a-InGaZnO$_{4}$ obtained at a quenching rate of 270 K ps⁻¹, O atom (bonded to 3 In and 1 Ga; 3.43 Å from the defect) at interstitial H (charge +1; as a hydroxyl; nearest metals Zn at 2.4 Å, Zn at 2.5 Å, Zn at 2.6 Å, Ga at 2.6 Å and In at 2.6 Å) | HSE06 on r2SCAN geometries (remark: such values missed their lab check; a learned potential made the glass) | ¹⁷O NMR quadrupolar coupling parameter C_Q 1.68 MHz